DFT results

When HfCrGe [Pnma] is calculated with r2SCAN, the mean Bader basin volume (Hf) is 15.1 Å³, the mean Bader basin volume (Cr) is 13.6 Å³ and the mean Bader basin volume (Ge) is 21.3 Å³.
When orthorhombic Pd6Cu2Al [#69] is calculated with r2SCAN (remark: metallic, and in good metals electrons carry most of the heat), the bulk over shear modulus is 3.19, the longitudinal sound speed is 4.87 km/s, the transverse sound speed is 2.29 km/s, the mean sound speed is 2.58 km/s, the Debye temperature is 319 K and the minimum lattice thermal conductivity is 0.91 W/(m K).
When monoclinic Na2TiS3 [#12] is calculated with r2SCAN, the r2SCAN gap without the coupling is 1.35 eV.
When rhombohedral Li4ScPu3Se8 [#166] is calculated with r2SCAN, the sizes of spin moments (with spin-orbit coupling, Pu) is 4.63 μB and the net spin moment (with spin-orbit coupling) is 14.56 μB per formula unit.
We ran r2SCAN+rVV10 on C28H18Cl6 [P-1] and found that its elastic constant (C11) is 18.2 GPa, its elastic constant (C12) is 9.9 GPa, its elastic constant (C13) is 10.3 GPa, its elastic constant (C22) is 13.5 GPa, its elastic constant (C23) is 7.8 GPa and its elastic constant (C33) is 23.6 GPa.
We ran r2SCAN on monoclinic Ca2MgIr2Sn3 [#8] and found that its permittivity at 633 nm (ε1) is 1.3 and its permittivity at 633 nm (ε2) is 11.
When orthorhombic BaPd2Ge2 [#63] is calculated with r2SCAN, the interband ε2 (3 eV) is 9.1 and the interband ε2 (5 eV) is 5.2.
We ran r2SCAN+rVV10 on tetragonal C16H40CuN14 [#87] and found that its elastic constant (C16) is 1.3 GPa.